Formula  Case  Method  Remark  Stable charge q for EF at the VBM of orthorhombic HfO2 [e]  Lowest-energy charge state with the Fermi level at the conduction-band minimum of orthorhombic HfO2 [e]
O vacancy near the o-HfO2(100)/a-Al2O3 interface  d = 1.0 Å from interface 2 into a-Al2O3, first shell 2 Al / 1 Hf  r2SCAN  one site in one model; shallow levels aren't counted; a lower structure may be missing  2  0.00